DFT results

When O vacancy with added N near the amorphous HfO2/amorphous In2O3 interface (depth in a-HfO2 = 5.4 Å, relative to interface 1) is calculated with HSE06 (remark: one site in one model; a nearby site is lower; a lower state of another sort isn't counted; a lower structure may be missing; the passivant doesn't stay bonded at the defect; includes a wider rearrangement of the stack; an unsure charge correction; not checked against measurements), the binding energy (positive if bound) relative to a free N atom (Fermi level at the VBM of amorphous In2O3) is 7.89 eV and the binding energy (positive if bound) relative to a free N atom (Fermi level at mid-gap of amorphous In2O3) is 4.83 eV.

When O vacancy with added N near the amorphous Al2O3/amorphous InGa3Zn2O8 interface (depth in a-Al2O3 = 0.7 Å, relative to interface 1) is calculated with HSE06 (remark: one site in one model; a lower state of another sort isn't counted; a lower structure may be missing; the passivant doesn't stay bonded at the defect; includes a wider rearrangement of the stack; an unsure charge correction; not checked against measurements), the binding energy (positive if bound) relative to a free N atom (Fermi level at the VBM of amorphous InGa3Zn2O8) is 6.01 eV and the binding energy (positive if bound) relative to a free N atom (Fermi level at mid-gap of amorphous InGa3Zn2O8) is 1.72 eV.